DFT results

compound, space group, case, theory, remark, result
ordered In₀.₃₇₅Ga₀.₆₂₅P, P3m1, -, DFT-PBEsol, -, m_e* 0.17 m0
chalcopyrite GaAs₀.₅Sb₀.₅, -, -, DFT-HSE06, -, theoretical density 5.412 g/cc; mean distance to the closest neighbouring atom 2.520 Å; lattice parameter a 5.916 Å; c 11.79 Å; average nearest-neighbor distance around Ga (CN = 4) 2.561 Å
Al₂BP₃, I-4m2, -, AM05, -, calculated band gap E_g 0.77 eV
Al₆P₂AsSb₃, P3m1, under biaxial strain of +3% in the (11-20) plane, vdW-DF3-opt2, doubtful: the gap is so narrow that the bands may be crossed or inverted, calculated minimum direct band gap 0.060 eV
beryllium zinc lead telluride BeZnPbTe₃, Cc, -, BLYP, -, calculated minimum direct band gap 1.573 eV
zinc vanadium nitride Zn₂VN₃, Cmc2₁, -, DFT-r2SCAN, -, "wavenumber of the lowest-lying optical phonon at the Brillouin zone centre (negative if imaginary) 112.8 1/cm; directionally averaged lattice thermal conductivity κ_L at room temperature 26.06 W/m·K; isotopically pure lattice thermal conductivity κ_pure at room temperature, averaged over x, y and z 27.04 W/m·K"
sodium cerium sulfide NaCeS₂, R-3m, in the NaCeSe₂ lattice, DFT-PBEsol, -, mean distance to the closest neighbouring atom 2.931 Å; avg. NN distance at the S site (6 neighbors) 2.992 Å
Cd7S2Te5, R3m, -, DFT-PBEsol, without LO-TO splitting, maximum zone-center phonon frequency (no LO-TO splitting) 276 1/cm
Ca₆Si₂SO, C2/m, -, DFT-r2SCAN, -, hole effective mass (harmonic mean over directions) 0.252 m0; max. Γ phonon freq. (computed cell) 350.9 1/cm
calcium ruthenium germanide CaRu₂Ge₂, I4/mmm, -, DFT-PBEsol, -, c-axis resistivity scaling figure of merit (ρ_0λ) 39.37 10⁻¹⁶ Ω m²
ordered In₀.₅Ga₀.₅BN₂, I-42m, -, DFT-PBEsol, -, K_0 239 GPa
beta-mercuric sulfide, -, +1.2% shear deformation between [110] and [001], DFT-r2SCAN, -, elastic strain energy 0.257 meV atom⁻¹; shear stress τ 0.268 GPa
intermetallic WNi₆Zn, P4/mmm, +2% biaxial (001) strain at constant perpendicular cell length, DFT-HSE06, -, wavenumber of the lowest-lying optical phonon at the Brillouin zone centre (negative if imaginary) 118.3 1/cm
ordered CaHg₀.₅Zn₀.₅S₂, R3m, -, LAK, doubtful: it includes the strain energy of another functional's geometry, formation enthalpy -1.31 eV/atom
potassium lithium selenide KLiSe, P-6m2, -, optPBE-vdW, doubtful, hole effective mass (harmonic mean over directions) 1.001 m0
WTaGeSi₃, Cm, -, PET-OMAD-S (machine-learned potential), -, K_0 187 GPa
lutetium molybdenum nitride LuMoN₃, Cmcm, -, DFT-HSE06, -, calculated band gap E_g 1.51 eV
La₂SbO₂, I4/mmm, -, SevenNet-l3i5 (machine-learned potential), -, max. Γ phonon freq. (computed cell) 517.1 1/cm
rocksalt titanium mononitride, Fm-3m, under biaxial strain of +1% in the (111) plane, MEAM (force field), without LO-TO splitting, maximum zone-center phonon frequency (no LO-TO splitting) 535 1/cm
La2ZrNbGe2, Immm, -, DFT-PBEsol, -, formation enthalpy -0.63 eV/atom
LiC₂N₃, Cmcm, -, r2SCAN+D3(BJ), -, wavenumber of the lowest-lying optical phonon at the Brillouin zone centre (negative if imaginary) 43.50 1/cm
strontium copper phosphide SrCuP, F-43m, -, PBEsol+D3(BJ), -, formation enthalpy -0.37 eV/atom
TbSH, P4/nmm, -, SevenNet-0 (machine-learned potential), -, volume per atom 15.8 A^3/atom
Al2AsSb, P-4m2, on the lattice of Ga2AsSb, PBE0, -, calculated band gap E_g 1.97 eV